- GeSn4C in Cm, No. 8: PBEsol mean distance between the Sn site and its first-shell neighbors 2.624 Å